Computed values

r2SCAN gives a (104)-oriented MnFe3Al4 surface (P4/mmm) (remark: on (104), O next to Al, H to Al and Fe) an activation barrier E_a for H2O(ads) dissociation calculated with the r2SCAN functional of 0.56 eV, a ΔE‡_diss from H2O(g) (r²SCAN) of 0.19 eV and a H2O dissociation TS energy (r2SCAN) of 0.192 eV. r2SCAN predicts that a (211)-oriented LiCuIn2Se4 surface (I-4) has a surface energy σ of 0.6 J/m². an optimally tuned hybrid (PBE-based) gives Cs2NaInF6 (Fm-3m) a tuned SR EXX fraction of 40.6 % and a Wannier function spread (tuning orbital) of 4.76 Å². r2SCAN gives a (001)-oriented Ni2Pd surface (I4_1/amd) a workfunction of 4.9 eV.